B2NP [P3m1], +3% biaxial strain in the (11-20) plane / WC (remark: doubtful: the gap is so narrow that the bands may be crossed or inverted) / computed lowest direct bandgap: 0.314 eV
trigonal Ca2SnSe3 [P-3m1], cell parameters taken from Ca2SnS3 / DFT-LDA / computed lowest direct bandgap: 1.011 eV
orthorhombic FeP4 (iron tetraphosphide) [C222_1] / DD-RSH-CAM / computed lowest direct bandgap: 1.777 eV; vs measured: FeP4 (monoclinic, P21/c): band gap 0.32 eV (300 K, thermal gap, twice the resistivity activation energy, resistivity vs temperature)
BaSr2ZnSi2O8 [P-3m1], -2.25% biaxial strain in the (11-20) plane / DD-r2SCANH / computed lowest direct bandgap: 8.403 eV
orthorhombic CdSiPBi [I2_12_12_1], uniaxial strain ∥ [010]: +1.2% / HSE06 hybrid DFT / computed lowest direct bandgap: 0.297 eV / E_strained − E_unstrained: 0.663 meV/atom / uniaxial stress σ (positive in tension): 0.687 GPa
orthorhombic GaAl5As6 [C222], cell parameters taken from GaAl5P6 / rev-vdW-DF2 / computed lowest direct bandgap: 1.436 eV
rhombohedral BaCN2 (barium cyanamide) [R-3m], +0.5% equibiaxial strain in (0001) / GGA-PBEsol / computed lowest direct bandgap: 3.869 eV
cubic InNbF6 [Fm-3m] / HSE06 hybrid DFT / computed lowest direct bandgap: 4.225 eV
rhombohedral LuZnPO [R-3m], cell parameters taken from LaZnPO / HSE06 hybrid DFT / computed lowest direct bandgap: 1.532 eV
monoclinic CsAuZrF6 [C2], cell parameters taken from CsInZrF6 / SCAN0 / computed lowest direct bandgap: 4.568 eV
orthorhombic CaMgO2 (calcium magnesium oxide) [Pmmn] / HSE06 hybrid DFT / computed lowest direct bandgap: 5.941 eV
delafossite LaCuO2 / HSE06 hybrid DFT / computed lowest direct bandgap: 4.015 eV
rhombohedral Cd3Mg2SeTe4 [R3m] / HSE06 hybrid DFT / computed lowest direct bandgap: 1.617 eV
orthorhombic AlB2N3 [Imm2], under 4 GPa pressure / HSE06 hybrid DFT / computed lowest direct bandgap: 4.791 eV
rhombohedral PbSi7C8 [R3m] / HSE06 hybrid DFT / computed lowest direct bandgap: 1.701 eV / mh* (harmonic average over directions): 0.611 m_e
tetragonal InGa4As5 [I-4] / HISS+SOC / computed lowest direct bandgap: 1.335 eV; vs measured: Ga0.8In0.2As (alloy, F-43m): band gap 1.13 eV (film, 300 K, direct; epitaxial single crystal on (100) GaAs, n = 1e17-1e18 cm-3, electroreflectance)
InGa4As2Sb3 [Imm2] / HSE06 hybrid DFT / computed lowest direct bandgap: 0.426 eV / mh* (harmonic average over directions): 0.074 m_e
cubic MgZnIn4O8 [F-43m] / GGA-PBEsol / computed lowest direct bandgap: 1.575 eV
cubic Rb4ClBr3 [Pm-3m], uniaxial strain ∥ [110]: +1.2% / BEEF-vdW / computed lowest direct bandgap: 4.311 eV
In2BiSbS6 [Pmn21], +1.5% biaxial strain in the (100) plane / evGW@r2SCAN / computed lowest direct bandgap: 2.808 eV
Ba2SrPbSe4 [P2/m] / evGW0@r2SCAN / computed lowest direct bandgap: 3.243 eV
rhombohedral KRhSe2 [R3m] / TASK / computed lowest direct bandgap: 1.516 eV
KRhS2 [P-3m1] / revM06 / computed lowest direct bandgap: 4.134 eV
GaAl2P2As [I-4m2], +3% biaxial strain in the (001) plane / PBEsol+D3(BJ) / computed lowest direct bandgap: 1.168 eV
gamma′-gallium selenide / HSE06+D3 / computed lowest direct bandgap: 1.764 eV; vs measured: GaSe (ε, P-6m2): smallest direct gap 2.03 eV (single crystal, 300 K, from excitonic lineshape fit to absorption edge, E perpendicular to c, optical absorption)
RbLiZnO2 [P3m1], on the lattice of KLiZnO2 / DD-r2SCANH / computed lowest direct bandgap: 4.949 eV
cubic BaSrAgBi [F-43m] / GW (G0W0@HSE06) / computed lowest direct bandgap: 0.764 eV
orthorhombic K3Na6As2P [Immm] / HSE03 / computed lowest direct bandgap: 1.178 eV
orthorhombic Ra3SrS4 [Cmmm] / DD-RSH-CAM / computed lowest direct bandgap: 4.039 eV
Sr2Ag2PAs [P-6m2], at 2 GPa / TM / computed lowest direct bandgap: 0.245 eV
monoclinic CaBiSe3 [C2/m] / HSE06 hybrid DFT / computed lowest direct bandgap: 1.781 eV
AuAlS2 [R-3m] / HSE06 hybrid DFT / computed lowest direct bandgap: 3.041 eV